Simulation summary

We ran rev-vdW-DF2 on CH3NH* → CH3N* + H* on the Al-terminated Al3Ta(110) surface (remark: not checked against measurements) and found that its reaction energy E_rxn, non-interacting separate adsorbates is 0.35 eV.
When gaseous Mo(CO)3(NH3) (name: amminetricarbonylmolybdenum) is calculated with ωB97M-V without VV10//ωB97X-D3(BJ) (remark: not checked against measurements), the orientationally averaged static electronic polarizability is 14.9 Å³.
We ran ωB97M-V/C-PCM//B3LYP-D4 on the aqueous oxidation of the Ge-H bond of GeH(SiH3)(OH)-H (a cluster model of SiGe) by HO2⁻ (3 further explicit waters, etchant at 1 mol/L, an alternative to the lowest path found, one-step oxidation) (remark: this method missed its lab check; probably too high, as this functional overestimates saddles with a long O-O bond; ωB97M-V's barriers for Ge and SiGe are far above those from measured etch rates) and found that its activation free energy at 25 °C (largest rise from the reactants or any earlier minimum) is 132.4 kJ/mol.
We ran r2SCAN + SOC on alpha-ThSi2-type LaSi2 (r2SCAN structure) and found that its product of bulk resistivity and electron mean free path for current along a, with constant mean free path is 13.9 ×10⁻¹⁶ Ω m², its resistivity–mean free path product for transport along c, constant-λ approximation is 15.4 ×10⁻¹⁶ Ω m² and its ρλ product (constant mean free path, from the direction-averaged conductivity) is 14.4 ×10⁻¹⁶ Ω m².